Computed values

Formula	Case	Functional	Remark	Change in apparent activation energy relative to the clean surface, both measured from the gas phase [eV]
*HCHO → *HCO + *H on C6H6*-precovered Mo(110), 1.7 C6H6* nm⁻²	supercell area of 1.75 nm²	r²SCAN+rVV10//rev-vdW-DF2	the same calculation in rev-vdW-DF2 missed its lab check on clean surfaces' barriers; the clean surface's cell may differ in width	-0.02